[DFT-r2SCAN] amorphous indium gallium zinc oxide with an atomic ratio of In:Ga:Zn = 1:3:2, Zn atom (bonded to 5 O; 3.79 Å from the defect) at an O vacancy (charge 0; the missing O was bonded to 2 In, 1 Ga and 1 Zn; nearest metals In at 1.8 Å, Zn at 1.9 Å, In at 2.3 Å, Zn at 3.2 Å and Ga at 3.2 Å) (remark: such values missed their lab check; a learned potential made the glass; includes a lasting rearrangement of the glass): quadrupole coupling C_Q of ⁶⁷Zn = 27.8 MHz, field-gradient asymmetry η = 0.39
[HSE06 on r²SCAN geometries] amorphous Ga-Zn oxide (Ga:Zn = 1:2), Zn atom (bonded to 4 O; to 5 O without the defect; 3.87 Å from the defect) at interstitial H (charge -1; as a hydroxyl; nearest metals Zn at 2.3 Å, Zn at 2.4 Å, Zn at 2.6 Å, Zn at 2.7 Å and Ga at 3.0 Å) (remark: such values missed their lab check; a learned potential made the glass; metals trap two of the electrons, and in HSE06 such forms are almost never as stable as charge +1; includes a lasting rearrangement of the glass): quadrupole coupling C_Q of ⁶⁷Zn = 33.3 MHz
[HSE06 on r²SCAN geometries] In-Zn-O in the amorphous phase (In:Zn at. ratio 1:2), Zn atom (bonded to 4 O; 2.73 Å from the defect) at an O vacancy holding one H (charge +1; as H on metal; the missing O was bonded to 2 In and 2 Zn; nearest metals Zn at 1.9 Å, In at 2.1 Å, In at 2.2 Å, Zn at 2.7 Å and Zn at 3.4 Å) (remark: such values missed their lab check; a learned potential made the glass; includes a lasting rearrangement of the glass): quadrupole coupling C_Q of ⁶⁷Zn = 26.9 MHz
[HSE06 on r²SCAN geometries] a-InGaZnO4 obtained at a quenching rate of 3 K ps⁻¹, Zn atom (bonded to 4 O; to 5 O without the defect; 2.51 Å from the defect) at interstitial H (charge -1; as a hydroxyl; nearest metals Zn at 2.5 Å, In at 2.5 Å, Zn at 2.5 Å, In at 2.6 Å and Zn at 2.6 Å) (remark: such values missed their lab check; a learned potential made the glass; it may ionize in a larger cell; metals trap two of the electrons, and in HSE06 such forms are almost never as stable as charge +1; includes a lasting rearrangement of the glass): quadrupole coupling C_Q of ⁶⁷Zn = -31.8 MHz
[HSE06 on r²SCAN geometries] amorphous indium gallium zinc oxide with an atomic ratio of In:Ga:Zn = 3:2:1, Zn atom (bonded to 5 O; 3.55 Å from the defect) at interstitial H (charge +1; as a hydroxyl; nearest metals Ga at 2.4 Å, Ga at 2.6 Å, Ga at 2.6 Å, In at 2.6 Å and In at 2.9 Å) (remark: such values missed their lab check; a learned potential made the glass): quadrupole coupling C_Q of ⁶⁷Zn = -10.2 MHz
[LAK on r²SCAN geometries] In-Zn-O in the amorphous phase (In:Zn at. ratio 5:1), Zn atom (neighbours O at 1.95, 2.00 and 2.07 Å; H at 1.65 Å; nearest metal In at 3.10 Å; 1.65 Å from the defect) at an O vacancy holding two H (charge 0; as two H on metals; the missing O was bonded to 2 In and 1 Zn; nearest metals Zn at 2.0 Å, In at 2.2 Å, In at 2.5 Å, Zn at 2.7 Å and In at 3.5 Å) (remark: such values missed their lab check; a learned potential made the glass; includes a lasting rearrangement of the glass): quadrupole coupling C_Q of ⁶⁷Zn = 13.2 MHz, field-gradient asymmetry η = 0.40
[LAK on r²SCAN geometries] amorphous In-Ga-Zn oxide (In:Ga:Zn = 1:1:2), Zn atom (bonded to 4 O; 3.50 Å from the defect) at interstitial H (charge -1; as a hydroxyl; nearest metals Ga at 2.3 Å, Zn at 2.4 Å, In at 3.0 Å, Ga at 3.1 Å and In at 3.1 Å) (remark: such values missed their lab check; a learned potential made the glass; it may ionize in a larger cell; metals trap two of the electrons, and in HSE06 such forms are almost never as stable as charge +1): quadrupole coupling C_Q of ⁶⁷Zn = -14.5 MHz
[DFT-r2SCAN] amorphous indium gallium zinc oxide with an atomic ratio of In:Ga:Zn = 5:1:6, Zn atom (bonded to 4 O; 2.76 Å from the defect) at interstitial H (charge -1; as a hydroxyl; nearest metals Zn at 2.3 Å, Zn at 2.4 Å, Zn at 2.5 Å, In at 2.5 Å and Zn at 2.8 Å) (remark: such values missed their lab check; a learned potential made the glass; it may ionize in a larger cell; metals trap two of the electrons, and in HSE06 such forms are almost never as stable as charge +1): quadrupole coupling C_Q of ⁶⁷Zn = -14.7 MHz, field-gradient asymmetry η = 0.47
[LAK on r²SCAN geometries] amorphous In-Zn oxide (In:Zn = 1:1), Zn atom (bonded to 4 O; 3.87 Å from the defect) at interstitial H (charge -1; as a hydroxyl; nearest metals In at 2.5 Å, In at 2.7 Å, In at 2.8 Å, In at 2.8 Å and In at 3.1 Å) (remark: such values missed their lab check; a learned potential made the glass; it may ionize in a larger cell; metals trap two of the electrons, and in HSE06 such forms are almost never as stable as charge +1): quadrupole coupling C_Q of ⁶⁷Zn = -14.8 MHz
[LAK on r²SCAN geometries] amorphous indium gallium zinc oxide with an atomic ratio of In:Ga:Zn = 1:1:4, Zn atom (bonded to 4 O; 3.88 Å from the defect) at an O vacancy (charge +2; the missing O was bonded to 4 Zn; nearest metals Zn at 1.9 Å, Zn at 2.0 Å, Zn at 2.2 Å, Zn at 2.5 Å and Zn at 3.4 Å) (remark: such values missed their lab check; a learned potential made the glass; includes a lasting rearrangement of the glass): quadrupole coupling C_Q of ⁶⁷Zn = 31.7 MHz
[LAK on r²SCAN geometries] Ga-Zn-O in the amorphous phase (Ga:Zn at. ratio 5:1), Zn atom (bonded to 4 O; 3.55 Å from the defect) at an O vacancy (charge 0; the missing O was bonded to 3 Ga; nearest metals Ga at 1.5 Å, Ga at 1.6 Å, Ga at 2.2 Å, Ga at 3.1 Å and Zn at 3.5 Å) (remark: such values missed their lab check; a learned potential made the glass): quadrupole coupling C_Q of ⁶⁷Zn = -26.9 MHz
[DFT-r2SCAN] amorphous indium gallium zinc oxide with an atomic ratio of In:Ga:Zn = 2:3:1, Zn atom (bonded to 4 O at 1.89 to 2.02 Å) (the higher in coupling of 2 such), defect-free, quenched sample 6 (remark: such values missed their lab check; a learned potential made the glass): quadrupole coupling C_Q of ⁶⁷Zn = 21.1 MHz, field-gradient asymmetry η = 0.80
[LAK on r²SCAN geometries] amorphous indium gallium zinc oxide with an atomic ratio of In:Ga:Zn = 1:3:6, Zn atom (bonded to 4 O; to 5 O without the defect; 2.61 Å from the defect) at an O vacancy (charge 0; the missing O was bonded to 1 Ga and 3 Zn; nearest metals Zn at 1.5 Å, Ga at 2.2 Å, Zn at 2.4 Å, Zn at 2.6 Å and Ga at 3.1 Å) (remark: such values missed their lab check; a learned potential made the glass; it may ionize in a larger cell): quadrupole coupling C_Q of ⁶⁷Zn = 30.4 MHz
[LAK on r²SCAN geometries] Ga-Zn-O in the amorphous phase (Ga:Zn at. ratio 2:1), Zn atom (bonded to 3 O; 3.15 Å from the defect) at an O vacancy (charge 0; the missing O was bonded to 2 Ga and 1 Zn; nearest metals Ga at 1.5 Å, Ga at 1.7 Å, Zn at 2.6 Å, Zn at 3.2 Å and Ga at 3.6 Å) (remark: such values missed their lab check; a learned potential made the glass): quadrupole coupling C_Q of ⁶⁷Zn = 52.3 MHz
[DFT-r2SCAN] Ga-Zn-O in the amorphous phase (Ga:Zn at. ratio 1:5), Zn atom (with a share of the trapped electrons; neighbours O at 1.98, 2.07 and 2.09 Å; nearest metal Zn at 2.54 Å; 1.74 Å from the defect) at an O vacancy (charge 0; the missing O was bonded to 4 Zn; nearest metals Zn at 1.3 Å, Zn at 1.7 Å, Zn at 1.8 Å, Zn at 2.9 Å and Zn at 3.5 Å) (remark: such values missed their lab check; a learned potential made the glass): quadrupole coupling C_Q of ⁶⁷Zn = 14.8 MHz, field-gradient asymmetry η = 0.67
[DFT-r2SCAN] In-Zn-O in the amorphous phase (In:Zn at. ratio 1:3), Zn atom (bonded to 4 O; 3.54 Å from the defect) at an O vacancy holding one H (charge -1; as H on metal; the missing O was bonded to 1 In and 3 Zn; nearest metals Zn at 1.3 Å, In at 2.0 Å, Zn at 2.1 Å, Zn at 2.3 Å and Zn at 3.1 Å) (remark: such values missed their lab check; a learned potential made the glass; it may ionize in a larger cell; metals trap two of the electrons, and in HSE06 such forms are almost never as stable as charge +1): quadrupole coupling C_Q of ⁶⁷Zn = 17.2 MHz, field-gradient asymmetry η = 0.40
[LAK on r²SCAN geometries] amorphous indium gallium zinc oxide with an atomic ratio of In:Ga:Zn = 2:1:3, Zn atom (bonded to 4 O; to 5 O without the defect; 2.43 Å from the defect) at an O vacancy holding one H (charge -1; as H on metal; the missing O was bonded to 1 In and 3 Zn; nearest metals Zn at 2.0 Å, Zn at 2.2 Å, In at 2.2 Å, Zn at 2.4 Å and Zn at 3.2 Å) (remark: such values missed their lab check; a learned potential made the glass; it may ionize in a larger cell; metals trap two of the electrons, and in HSE06 such forms are almost never as stable as charge +1): quadrupole coupling C_Q of ⁶⁷Zn = 45.3 MHz
[DFT-r2SCAN] Ga-Zn-O in the amorphous phase (Ga:Zn at. ratio 1:1), Zn atom (with a share of the trapped electrons; neighbours O at 1.90 and 2.09 Å; nearest metal Zn at 2.62 Å; 1.56 Å from the defect) at an O vacancy (charge 0; the missing O was bonded to 1 Ga and 3 Zn; nearest metals Zn at 1.6 Å, Zn at 1.6 Å, Zn at 1.9 Å, Ga at 2.2 Å and Ga at 3.2 Å) (remark: such values missed their lab check; a learned potential made the glass): quadrupole coupling C_Q of ⁶⁷Zn = 35.7 MHz, field-gradient asymmetry η = 0.80
[HSE06 on r²SCAN geometries] In-Zn-O in the amorphous phase (In:Zn at. ratio 2:1), Zn atom (bonded to 4 O; 3.80 Å from the defect) at interstitial H (charge -1; as H on metal; nearest metals Zn at 1.6 Å, Zn at 1.7 Å, In at 2.9 Å, In at 3.3 Å and Zn at 3.6 Å) (remark: such values missed their lab check; a learned potential made the glass; usually not the lowest form at this charge; includes a lasting rearrangement of the glass): quadrupole coupling C_Q of ⁶⁷Zn = 33.9 MHz
[LAK on r²SCAN geometries] amorphous indium gallium zinc oxide with an atomic ratio of In:Ga:Zn = 5:1:3, Zn atom (bonded to 5 O; 3.36 Å from the defect) at an O vacancy holding one H (charge +1; as H on metal; the missing O was bonded to 1 In, 1 Ga and 1 Zn; nearest metals Ga at 1.7 Å, Zn at 1.8 Å, In at 2.3 Å, Zn at 3.4 Å and In at 3.5 Å) (remark: such values missed their lab check; a learned potential made the glass): quadrupole coupling C_Q of ⁶⁷Zn = 17.4 MHz
[HSE06 on r²SCAN geometries] In-Zn-O in the amorphous phase (In:Zn at. ratio 1:5), Zn atom (bonded to 4 O; 2.39 Å from the defect) at two interstitial H from a split H2 (charge 0; as one H on metal and a hydroxyl; the metals nearest to either H are Zn at 1.6 Å, Zn at 2.4 Å, Zn at 2.5 Å, In at 2.6 Å and In at 2.7 Å) (remark: such values missed their lab check; a learned potential made the glass; includes a lasting rearrangement of the glass): quadrupole coupling C_Q of ⁶⁷Zn = 17.8 MHz
[DFT-r2SCAN] amorphous indium gallium zinc oxide with an atomic ratio of In:Ga:Zn = 1:4:1, Zn atom (bonded to 4 O; 3.86 Å from the defect) at interstitial H (charge -1; as H on metal; nearest metals In at 1.9 Å, Ga at 1.9 Å, Zn at 2.6 Å, Ga at 2.8 Å and Zn at 3.1 Å) (remark: such values missed their lab check; a learned potential made the glass; usually not the lowest form at this charge; includes a lasting rearrangement of the glass): quadrupole coupling C_Q of ⁶⁷Zn = 15.3 MHz, field-gradient asymmetry η = 0.67
[DFT-r2SCAN] amorphous indium gallium zinc oxide with an atomic ratio of In:Ga:Zn = 2:1:2, Zn atom (bonded to 4 O; 3.60 Å from the defect) at an O vacancy holding one H (charge -1; as H on metal; the missing O was bonded to 2 In and 1 Ga; nearest metals Ga at 1.6 Å, In at 1.6 Å, In at 2.8 Å, Ga at 3.2 Å and Zn at 3.5 Å) (remark: such values missed their lab check; a learned potential made the glass; it may ionize in a larger cell; metals trap two of the electrons, and in HSE06 such forms are almost never as stable as charge +1): quadrupole coupling C_Q of ⁶⁷Zn = -19.6 MHz, field-gradient asymmetry η = 0.78
[DFT-r2SCAN] amorphous In-Ga-Zn oxide (In:Ga:Zn = 3:1:1), Zn atom (with a share of the trapped electrons; neighbours O at 1.96, 1.97 and 2.18 Å; nearest metal Zn at 2.51 Å; 1.55 Å from the defect) at an O vacancy with one H 2.1 Å away (charge -1; as H on metal; the missing O was bonded to 1 In and 3 Zn; the metals nearest to the vacant site are Zn at 1.6 Å, Zn at 1.9 Å, In at 2.0 Å, Zn at 2.7 Å and Zn at 3.3 Å) (remark: such values missed their lab check; a learned potential made the glass; it may ionize in a larger cell; metals trap two of the electrons, and in HSE06 such forms are almost never as stable as charge +1): quadrupole coupling C_Q of ⁶⁷Zn = 19.5 MHz, field-gradient asymmetry η = 0.18